First-principles data

compound	symmetry	theory	mean electron mass [electron masses]
C7H14ClN10O6Pr	P-1	r²SCAN+rVV10	16.00
Na4Al3Ge3O12Br	P-43n	r2SCAN	0.47
monoclinic Tl$_{3}$TbAc$_{2}$Te$_{6}$	C2/m	r²SCAN+rVV10	0.65
CuOsF7	Imma	r2SCAN	7.20
orthorhombic RbIO$_{3}$	Pmn2$_{1}$	r2SCAN	0.56
tetragonal Na$_{5}$AuCl$_{4}$	I4/mmm	r²SCAN+rVV10	0.48
CsKTcI6	P312	r²SCAN+rVV10	14.00
cubic LiVFeSi	F-43m	r2SCAN	0.63
Li3HTe	Pm-3m	r2SCAN	0.75
monoclinic RbHgCl$_{3}$	C2/m	r²SCAN+rVV10	0.58
YMn3(BO3)4	R3	r²SCAN+U	2.00
triclinic V$_{3}$OF$_{11}$	P1	r²SCAN+U+rVV10	11.00
orthorhombic InTa$_{2}$F$_{11}$	Ibam	r2SCAN	4.10
Ba2HgO2At2	C2/m	r²SCAN+rVV10	0.39
monoclinic MoO$_{3}$	Pc	r²SCAN+rVV10	1.10
rhombohedral Bi$_{2}$SnS$_{4}$	R-3m	r²SCAN+rVV10	0.27
triclinic RbPBr$_{3}$	P-1	r²SCAN+rVV10	1.20
cubic Cs$_{2}$TaCl$_{6}$	Fm-3m	r²SCAN+rVV10	3.80
tetragonal K$_{2}$IF	P4/nmm	r²SCAN+rVV10	0.41
EuB2O4	Pbcn	r2SCAN	0.50
C5H3AgN6	P21/c	r²SCAN+rVV10	4.20
orthorhombic Sr$_{2}$SnS$_{5}$	P2$_{1}$2$_{1}$2	r2SCAN	0.41
NaAg3HfSe4	P-43m	r²SCAN+rVV10	0.30
rhombohedral K$_{4}$In$_{3}$RuO$_{8}$	R-3m	r2SCAN	8.90
orthorhombic BaMnS$_{2}$	Pnma	r²SCAN+rVV10	0.72
trigonal KNaZrCl$_{6}$	P-31c	r²SCAN+rVV10	16.00
monoclinic Sr$_{3}$Ce$_{2}$ZrP$_{6}$	C2/m	r²SCAN+rVV10	1.20
K2Ag2ThTe4	C2/m	r²SCAN+rVV10	0.61
trigonal HgCrSbCl$_{6}$	P312	r²SCAN+U+rVV10	14.00
monoclinic C$_{4}$H$_{16}$Cd$_{2}$O$_{15}$S	C2/c	r²SCAN+rVV10	0.86
rhombohedral Ac$_{2}$ZnCoO$_{6}$	R-3	r²SCAN+U	0.75
A-type Eu$_{2}$O$_{3}$	P-3m1	r2SCAN	18.00